Ag at the Σ17 (410)[001] symmetric tilt grain boundary in fcc Cu, 1.26 solute atoms per nm² by GGA-PBEsol (remark: the same calculation in r2SCAN missed its lab check) → most negative segregation energy among the sites, from the most stable site in bulk Cu (negative = attractive) -0.84 eV